Simulation summary

Mg2Ni3O8 [No. 12] was studied in strained cells' levels (r2SCAN, without spin-orbit coupling), where its CBM deformation potential E_def equals 1.3 eV.
Within strained cells' levels (r2SCAN, without spin-orbit coupling), Sb2Te3 [No. 62] is found to have a CBM deformation potential E_def of 1.9 eV.
Within strained cells' levels (r2SCAN, without spin-orbit coupling), BaIn2Sb4 [No. 62] is found to have a CBM deformation potential E_def of 2.4 eV.
Within strained cells' levels (r2SCAN, without spin-orbit coupling), BeTe2Zn [No. 122] (temperature: 600, bands: hse06, carriers: electrons, doping: 19) is found to have a CBM deformation potential E_def of 2.9 eV.
Within strained cells' levels (r2SCAN, without spin-orbit coupling), stannite Cu2ZnGeS4 [I-42m] (temperature: 300, bands: hse06, carriers: electrons, doping: 19) is found to have a CBM deformation potential E_def of 6.3 eV.
SeSi [No. 62] was studied in strained cells' levels (r2SCAN, without spin-orbit coupling), where its CBM deformation potential E_def equals 3.0 eV.
Y2WO6 [P2/c] was studied in strained cells' levels (r2SCAN, without spin-orbit coupling), where its CBM deformation potential E_def equals 0.5 eV.
Within strained cells' levels (r2SCAN, without spin-orbit coupling), I-Cu2Se4W is found to have a CBM deformation potential E_def of 1.4 eV.
Within strained cells' levels (r2SCAN, without spin-orbit coupling), BaCl3Cu [No. 14] is found to have a CBM deformation potential E_def of 0.8 eV.
Within strained cells' levels (r2SCAN, without spin-orbit coupling), CdMgSe2 [No. 33] (temperature: 600, bands: hse06, carriers: electrons, doping: 19) is found to have a CBM deformation potential E_def of 3.4 eV.
LaRbSe4 [No. 125] was studied in strained cells' levels (r2SCAN, without spin-orbit coupling), where its CBM deformation potential E_def equals 1.1 eV.
AsCuO4Pb [No. 2] was studied in strained cells' levels (r2SCAN, without spin-orbit coupling), where its CBM deformation potential E_def equals 1.0 eV.
SrAg2GeSe4 [I222] was studied in strained cells' levels (r2SCAN, without spin-orbit coupling), where its CBM deformation potential E_def equals 2.9 eV.
Within strained cells' levels (r2SCAN, without spin-orbit coupling), Ca3CdO4 [Cmmm] is found to have a CBM deformation potential E_def of 4.4 eV.
Within strained cells' levels (r2SCAN, without spin-orbit coupling), Ga3InO6 [No. 146] (temperature: 900, bands: hse06, carriers: electrons, doping: 19) is found to have a CBM deformation potential E_def of 8.6 eV.
Ag2GeMgTe4 [No. 121] was studied in strained cells' levels (r2SCAN, without spin-orbit coupling), where its CBM deformation potential E_def equals 3.7 eV.